transition-state theory on rev-vdW-DF2//r²SCAN+rVV10 gives the reaction Hf(NMe2)4 → Hf(NMe2)3* + NMe2* (Hf(NMe2)4 = tetrakis(dimethylamido)hafnium) at a full inhibitor layer of (dimethylamino)trimethylsilane (bound by SiMe3(NMe2) → SiC5H14N* + ½ H2; 2.0 per nm²) on bare Rh(111) (0.99 nm² cell, gas at 10 Pa) (remark: not checked against measurements; a surface atom is drawn up, over an unknown barrier; from a constrained structure, not a true saddle; its electronic state is in doubt; r2SCAN+rVV10's magnetism here may be an artefact; with estimated vibrations) a log10 of the forward rate constant from the adsorbed state (s⁻¹) at 250 °C of -29.1.
r²SCAN+rVV10 predicts that the reaction C3H4F3S* → C3H3F3 + SH* at a full inhibitor layer of CF3C2H4SH (bound by CF3C2H4SH → C3H4SF3* + ½ H2; 5.7 per nm²) on Ru(0001) (clean surface) (surface cell area 1.57 nm²) (remark: this method missed its lab check on layers' densities and losses) has an activation energy of 2.03 eV, a reaction energy with products adsorbed of 1.47 eV, a reaction energy with products at infinite separation of 1.80 eV and a ΔE_des (gaseous product) of 0.33 eV.
transition-state theory on r²SCAN+rVV10 gives the reaction MoF6 → MoF5* + F* at a full inhibitor layer of butanethiol (bound by BuSH → C4H9S* + ½ H2; 6.1 per nm²), less one molecule per cell, on W(110) (clean surface) (A = 1.48 nm², P = 10 Pa) (remark: not checked against measurements; an unconfirmed saddle; the inhibitors move aside, over an unknown barrier; the reference layer relaxed to a lower form; with estimated vibrations) an Arrhenius activation energy of the reaction from the adsorbed state at 400 °C of 0.33 eV, a base-10 logarithm of the Arrhenius A factor for reaction from the adsorbed precursor state in s⁻¹ at 400 °C of 13.2, a log10 of the forward rate constant from the adsorbed state (s⁻¹) at 400 °C of 10.8, a log10 of the reverse rate constant in s⁻¹ at 400 °C of 6.3 and a log10 of the site-normalised forward rate (s⁻¹) at 400 °C, reverse step neglected of 4.1.
optB88-vdW//r²SCAN+rVV10 gives the reaction Mo(MeCp)(CO)2(NO) → Mo(MeCp)(CO)(NO)* + CO (Mo(MeCp)(CO)2(NO) = dicarbonyl(methylcyclopentadienyl)(nitrosyl)molybdenum) at a full inhibitor layer of bis(dimethylamino)dimethylsilane (bound by SiMe2(NMe2)2 + H* → SiC4H12N* + C2H7N; 2.1 per nm²) on a-SiO2 with an OH site density of 4.1 sites/nm² (surface cell area 1.45 nm²) (remark: not checked against measurements; one patch of a glass that a learned potential made; the slab has a lower form) a reaction energy from the separated reactants to the adsorbed products of 1.25 eV.
transition-state theory on rev-vdW-DF2//r²SCAN+rVV10 gives the reaction Ru(chd)(C6H5)* + H2 → Ru(C6H5)(H2)* + chd (with the co-reactant's H-H bond parted) on Cu2O(100) with 5.6 bridging OH per nm² (a model of copper's native oxide), carrying the product of Ru(C6H6)(chd) → C12H13Ru* + H* (by C-H scission, and then H2O leaves to the gas, taking the surface's OH with it) (1.43 nm² cell, gas at 10 Pa) (remark: not checked against measurements; a higher saddle may lie on the way; a lower path may exist; an unconfirmed saddle; the precursor's own reaction is doubtful; the saddle may be that of another motion; with estimated vibrations) a log10(net TOF / s⁻¹) at 150 °C, without competing reactions of -11.0, a log10(net TOF / s⁻¹) at 250 °C, without competing reactions of -8.1, a log10(net TOF / s⁻¹) at 350 °C, without competing reactions of -6.2 and a log10(net TOF / s⁻¹) at 450 °C, without competing reactions of -4.7.
transition-state theory on rev-vdW-DF2//r²SCAN+rVV10 gives the reaction [C4H9S]* + Ru(tmm)(CO)3 → [C4H9S]Ru(tmm)(CO)2* + CO (Ru(tmm)(CO)3 = tricarbonyl(trimethylenemethane)ruthenium) at a full inhibitor layer of butanethiol (bound by BuSH + F* → C4H9S* + HF; 4.2 per nm²) on a-HfO2 with 6.7 F/nm² (A = 1.19 nm², P = 10 Pa) (remark: not checked against measurements; an unconfirmed saddle; one patch of a glass that a learned potential made; the slab has a lower form; with estimated vibrations) a log10(net TOF / s⁻¹) at 150 °C, without competing reactions of -22.8, a log10(net TOF / s⁻¹) at 250 °C, without competing reactions of -18.6 and a log10(net TOF / s⁻¹) at 350 °C, without competing reactions of -15.8.
RPBE//r²SCAN+rVV10 gives the reaction C4H3S* + H2O → thiophene + OH* at a full inhibitor layer of thiophene (bound by thiophene → C4H3S* + ½ H2; 4.7 per nm²) on bare Cu(111) (1.48 nm² cell) (remark: r2SCAN+rVV10 missed its lab check on layers' densities and losses; a higher saddle may lie on the way; the reference surface relaxed to a lower form; the surface rearranged as it relaxed) an ETS relative to the separated reactants of 1.40 eV.
transition-state theory on rev-vdW-DF2//r²SCAN+rVV10 gives tricarbonyl(trimethylenemethane)ruthenium adsorbed on a full inhibitor layer of benzaldehyde (bound by benzaldehyde → benzaldehyde*; 2.2 per nm²), less one molecule per cell, on clean (100) surface of TiN (A = 1.78 nm², P = 10 Pa) (remark: not checked against measurements; with estimated vibrations) a common logarithm of the fraction of sites occupied by the intact molecule at equilibrium at 250 °C, disregarding reactions of -7.8.
r²SCAN+rVV10 predicts that (cyclopentadienyl)indium adsorbed on a full inhibitor layer of (dimethylamino)trimethylsilane (bound by SiMe3(NMe2) + H* → SiC3H9* + C2H7N; 2.7 per nm²) on amorphous Al2O3 with 7.2 OH per nm² (1.11 nm² cell) (remark: not checked against measurements; one patch of a glass that a learned potential made; the slab has a lower form) has a molecular ΔE_ads (negative for binding) of -0.59 eV.
transition-state theory on optB88-vdW//r²SCAN+rVV10 gives the reaction CH3O3S* + H2 → MeSO3H + H* at a full inhibitor layer of methanesulfonic acid (bound by MeSO3H → CH3SO3* + ½ H2; 5.9 per nm²) on Mo(110) (clean surface) (A = 1.54 nm², P = 10 Pa) (remark: r2SCAN+rVV10 missed its lab check on layers' densities and losses; with estimated vibrations) a kB T² d ln k_des/dT for the gaseous product at 250 °C of 1.24 eV and a common logarithm of k_des in s⁻¹ for the volatile product at 250 °C of 5.6.
optB88-vdW//r²SCAN+rVV10 gives the reaction butanal → C4H7O* + H* (by C-H scission, with the H going to the surface's N) on clean c-TaN(100), distorted (surface cell area 1.54 nm²) (remark: r2SCAN+rVV10 missed its lab check on barriers; its electronic state is in doubt; the ideal slab's distortion is peculiar to this cell) an ETS relative to the separated reactants of -1.31 eV.
transition-state theory on HSE06-D3(BJ)//r²SCAN+rVV10 predicts that the reaction MoF6 → MoF5* + F* (opening one of the surface's Si-Ge bonds) on Si0.5Ge0.5(100)-2×1 surface with one hydrogen atom bonded to each end of every dimer (A = 1.22 nm², P = 10 Pa) (remark: r2SCAN+rVV10 missed its lab check on sticking probabilities; a spin crossing wasn't calculated; an electron probably moves on adsorption; from a constrained structure, not a true saddle; its electronic state is in doubt; one random arrangement of the alloy; the path was followed in a higher electronic state; the product can fall back, so it assumes a further step that takes 1 s; with estimated vibrations) has a log10(net TOF / s⁻¹) at 150 °C, without competing reactions of -4.8, a log10(net TOF / s⁻¹) at 250 °C, without competing reactions of -6.4, a log10(net TOF / s⁻¹) at 350 °C, without competing reactions of -7.4 and a log10(net TOF / s⁻¹) at 450 °C, without competing reactions of -8.2.
transition-state theory on optB88-vdW//r²SCAN+rVV10 gives the reaction C4H9O3P* + H* → C4H10 + O3P* at a full inhibitor layer of butylphosphonic acid (bound by BuPO3H2 → PC4H10O3* + H*; 2.8 per nm²) on w-CoO(0001) with a bridging OH density of 5.7 × 10¹⁴ cm⁻² (Co native oxide model) (surface cell area 1.40 nm²) (remark: r2SCAN+rVV10 missed its lab check on layers' densities and losses; other bonds change too; this method nearly closes the oxide's gap) an Arrhenius activation energy for the forward reaction (250 °C) of 2.74 eV and a lg(k_forward/s⁻¹) at 250 °C of -12.5.
rev-vdW-DF2//r²SCAN+rVV10 predicts that the reaction O-H* + Hf(NMe2)4 → O-Hf(NMe2)3* + HNMe2 (Hf(NMe2)4 = tetrakis(dimethylamido)hafnium) at a full inhibitor layer of aniline (bound by aniline + OH* → C6H6N* + H2O; 4.9 per nm²) on hydroxylated wurtzite ZnO(0001) (5.6 bridging OH/nm²) (surface cell area 1.44 nm²) (remark: not checked against measurements; from a constrained structure, not a true saddle; the polar slab has an unscreened field) has an ETS relative to the separated reactants of 6.27 eV, a transition-state energy relative to the adsorbed state of 6.86 eV and an increase in TS energy caused by the inhibitor, relative to the uninhibited surface, each at its best site of 8.77 eV.
optB88-vdW//r²SCAN+rVV10 gives the reaction MoCl5 → MoCl4* + Cl* at a full inhibitor layer of butanethiol (bound by BuSH → C4H9S* + ½ H2; 5.4 per nm²) on bare Pt(111) (1.67 nm² cell) (remark: not checked against measurements; the inhibitors move aside, over an unknown barrier) a reaction energy from the separated reactants to the adsorbed products of 1.25 eV.
transition-state theory on r²SCAN+rVV10 gives the reaction Si-H* + Ru(tmm)(CO)3 → Si-Ru(CO)3(tmm·H)* (Ru(tmm)(CO)3 = tricarbonyl(trimethylenemethane)ruthenium) on 4H-SiC(0001), with one H on each top Si atom (0.98 nm² cell, gas at 10 Pa) (remark: this method missed its lab check on sticking probabilities; on the hexagonally stacked one of this polytype's two terraces; the product can fall back, so it assumes a further step that takes 1 s; with estimated vibrations) a log10(net TOF / s⁻¹) at 150 °C, without competing reactions of -22.2, a log10(net TOF / s⁻¹) at 250 °C, without competing reactions of -18.0, a log10(net TOF / s⁻¹) at 350 °C, without competing reactions of -15.2 and a log10(net TOF / s⁻¹) at 450 °C, without competing reactions of -13.8.
transition-state theory on r²SCAN+rVV10 gives the reaction O-H* + Hf(NEtMe)4 → O-Hf(NEtMe)3* + HNEtMe (Hf(NEtMe)4 = tetrakis(ethylmethylamido)hafnium) on Si(100)-2×1 fully covered by H–Si–Si–OH dimers with the same orientation along the row (A = 1.18 nm², P = 10 Pa) (remark: this method missed its lab check on sticking probabilities; an upper limit; crowded by its periodic images; no saddle was found) a log10(net TOF / s⁻¹) at 150 °C, without competing reactions of 4.1, a log10(net TOF / s⁻¹) at 250 °C, without competing reactions of 4.1, a log10(net TOF / s⁻¹) at 350 °C, without competing reactions of 4.0 and a log10(net TOF / s⁻¹) at 450 °C, without competing reactions of 4.0.
transition-state theory on r²SCAN+rVV10 gives the reaction C2H3O2* → C2H3O* + O* at a full inhibitor layer of acetic acid (bound by AcOH + OH* → C2H3O2* + H2O; 3.8 per nm²) on model Ru native oxide: disordered RuO2 overlayer on Ru(0001), 3.8 OH per nm² (surface cell area 1.57 nm²) (remark: this method missed its lab check on layers' densities and losses; a lower path may exist; faster ways of decomposing weren't searched; its electronic state is in doubt; one patch of a glass that a learned potential made; the loss may only thin the layer; the product can fall back, so it assumes a further step that takes 1 s; the products may lie far above their lowest places; with estimated vibrations) a log10(net TOF / s⁻¹) at 150 °C, without competing reactions of -19.2, a log10(net TOF / s⁻¹) at 250 °C, without competing reactions of -15.5, a log10(net TOF / s⁻¹) at 350 °C, without competing reactions of -13.0 and a log10(net TOF / s⁻¹) at 450 °C, without competing reactions of -11.2.
r²SCAN+rVV10 predicts that the reaction MoO2Cl2 → MoO2Cl* + Cl* on bare NiSi(010), in the setting Pnma, whose b is the shortest axis (1.13 nm² cell) (remark: this method missed its lab check on barriers; a higher saddle may lie on the way; its electronic state is in doubt; the path was followed in a higher electronic state; the saddle may be that of another motion; the slab has a lower form) has an ETS relative to the separated reactants of -2.31 eV.
transition-state theory on optB88-vdW//r²SCAN+rVV10 predicts that the reaction Hf(NMe2)4 → C8H23HfN4* + H* (by C-H scission; Hf(NMe2)4 = tetrakis(dimethylamido)hafnium) at a full inhibitor layer of pyridine (bound by pyridine → C5H4N* + H*; 3.8 per nm²) on clean C54-TiSi2(001) (A = 1.57 nm², P = 10 Pa) (remark: not checked against measurements; assumes that the H is carried off; the slab has a lower form; with estimated vibrations) has a log10(net TOF / s⁻¹) at 150 °C, without competing reactions of -23.8, a log10(net TOF / s⁻¹) at 250 °C, without competing reactions of -20.6 and a log10(net TOF / s⁻¹) at 350 °C, without competing reactions of -18.5.